Calculated properties

uranium iridium boride UIrB₃ in P6₃/mmc | DFT-r2SCAN | N(EF) with SOC 0.69 per eV per atom
Sc2ZrOs3Si3 in Amm2 | DFT-r2SCAN | N(EF) with SOC 0.25 per eV per atom | SOC-corrected cohesive energy 6.53 eV per atom
intermetallic Ta₆Mo₅Pt in Immm | DFT-r2SCAN | N(EF) with SOC 0.46 per eV per atom
actinium rhodium iodide Ac₂Rh₂I in P6̄m2 | r2SCAN+rVV10 | N(EF) with SOC 0.62 per eV per atom
intermetallic Hf₃Co₈Ga in R3m | DFT-r2SCAN | N(EF) with SOC 0.89 per eV per atom
Mg4Pd15Bi in P4/mmm | DFT-r2SCAN | N(EF) with SOC 0.77 per eV per atom
SmPtAs in P63/mmc | DFT-r2SCAN | N(EF) with SOC 0.27 per eV per atom
intermetallic Ni₃Pt in Cmmm | DFT-r2SCAN | N(EF) with SOC 1.22 per eV per atom | SOC-corrected cohesive energy 4.78 eV per atom